{"compound": "Nb₃Fe₅Co₃Al", "space_group": "P3m1", "method": "r²SCAN", "largest site-resolved magnetic moment [μB]": 2.59, "magnetisation μ0M [T]": 1.03, "Fermi-level spin polarization magnitude [%]": 10, "magnetic energy difference ΔE = E_other − EFM (lowest-energy other order) [meV per magnetic atom]": 12}
{"compound": "Magnéli phase V₈O₁₅", "method": "r2SCAN+U", "E_f [eV per atom]": -2.48, "measured": "formation enthalpy -5526.2 kJ/mol (298 K)"}
{"compound": "FePd₅N", "space_group": "Cmmm", "method": "r²SCAN", "E_f [eV per atom]": 0.05}
{"compound": "Ti5ZnSb2", "space_group": "I4/mcm", "method": "r2SCAN+rVV10", "calculated E_gap [eV]": 0.00}